Task: estimate the r²SCAN+rVV10 shifted to the HSE06 gap result for rhombohedral NaLaPo₂ (No. 166).
Answer: refractive index at 589 nm (across c) 3.33 and refractive index at 589 nm (along c) 3.04

Q: What does DFT-r2SCAN give for Mg8PdCu2 (C2/m)?
A: The volume is 18.5 Å³/atom.

Task: estimate the DFT-r2SCAN result for tetragonal Zn₅Ga₂ (No. 139).
Answer: permittivity at 633 nm (ε1) -42 and permittivity at 633 nm (ε2) 23

Task: estimate the DFT-r2SCAN result for tetragonal BaPt₂In₂ (No. 129).
Answer: colour CIELAB (L*) 81, colour CIELAB (a*) 1, colour CIELAB (b*) 14 and colour CIELAB (C*) 14

Q: What does r²SCAN+rVV10 give for tetragonal Sn₂BiTe (No. 141)?
A: The volume is 31.0 Å³/atom.

Q: What does DFT-r2SCAN give for Y2Ir3CuSi4 (P-4m2)?
A: The resistivity times mean free path along worst axis is 40.7 ×10⁻¹⁶ Ω m².

Task: estimate the DFT-r2SCAN result for monoclinic MnRhS₄ (No. 14).
Answer: volume 14.2 Å³/atom

Task: estimate the DFT-r2SCAN result for tetragonal V₂Rh₃Zn (No. 123).
Answer: states at the Fermi level 0.62 per eV per atom